Simulation summary

* bare Al(111) substrate, ordered monolayer of the alkyne C8H6 (R-C≡CH → RCC* + ½ H2, R = phenyl), surface density 3.63 molecules per nm², 1 in each cell: r2SCAN+rVV10 on rev-vdW-DF2 geometries (remark: not checked against measurements) work function of the uncoated surface 4.17 eV